hexagonal close-packed lead(0001) surface (slab thickness = 14.6 Å) was studied in LDA, where its surface energy γ equals 0.50 J/m^2. In experiments on Pb (Fm-3m), the mean surface energy is 0.56 J/m² (generally measured just below the melting point).